Formula  Space group  System  Method  Remark  Result
polar orthorhombic ZrO₂ (space group 29) with cation-site B at 6.25% and compensating O vacancies on 1.56% of the O sublattice  -  fully relaxed, single Zr₃₀B₂O₆₃ SQS  LDA  not checked against measurements  one third of the trace of the optical dielectric tensor 5.31
zinc-blende GeSi  F-43m  Ir on Ge's site  HSE06  -  minimum Ir–Si interatomic distance in charge state -1 2.27 angstrom; Ir displacement from the ideal lattice site, charge state -1 0.25 angstrom
the reaction PH* → H* + P* on Al/Rh-terminated RhAl(110)  -  -  rev-vdW-DF2  -  P–H distance in the transition state, breaking bond 1.99 angstrom; magnitude of the imaginary frequency at the transition state in the rigid-slab approximation 438 cm⁻¹; q_ads(TS), net Bader charge -0.55 e; ΔE_ZPE‡ for the forward reaction -0.07 eV
Cr(C₂H₇NO)(H₂O)₅³⁺ (aq)  -  octahedral, quartet, ligand bound by 1 alcohol O, protonated at amine N; ligand, in any protonation state: ethanolamine  ωB97M-V/SMD//B3LYP-D4 with no outer waters  -  E_HOMO -9.926 eV; E_LUMO (possibly a diffuse state) 0.053 eV; solvation energy ΔE_solv in implicit solvent -1766.7 kJ mol⁻¹; μ about the COM 7.52 D
an O vacancy in a stack of amorphous Al2O3 between Mo(110) electrodes  -  5.7 Å from the electrode's outer plane at interface 2, in the amorphous Al2O3, at a site bonded to 2 Al, 8.9×10¹³ per cm²  LAK  one site in one model  charge state at the electrode Fermi level 0.00 e
reaction Ru(C6H6)(chd)(g) + 1/3 O3(g) → Ru(s) + 2 C6H6(g) + H2O(g)  -  chd: 1,3-cyclohexadiene  optB88-vdW//rev-vdW-DF2  this method missed its lab check, putting depositions too far uphill  reaction energy without zero-point or thermal corrections -4.01 eV; Gibbs free energy change at 200 °C for gaseous reactants and products each at 1 bar -5.23 eV; Gibbs free energy change at 300 °C for gaseous reactants and products each at 1 bar -5.47 eV; Gibbs free energy change at 400 °C for gaseous reactants and products each at 1 bar -5.71 eV
vacancy-compensated Pb-doped HfO₂ (monoclinic, P21/c) with 3.12% Pb on cation sites and 1.56% vacancies on O sites  -  fully relaxed, single Hf₃₁PbO₆₃ SQS  r²SCAN+rVV10  -  average Bader charge of Pb 1.37 e; average Bader charge of Hf 2.72 e; average Bader charge of O -1.36 e
one Fe atom on free-standing monolayer h-BN with a single B vacancy whose 3 rim atoms are replaced by O  -  -  RPBE on r²SCAN+rVV10 geometries  not checked against measurements; assumes that the spin changes freely  cross-layer diffusion barrier starting at the landing site 1.76 eV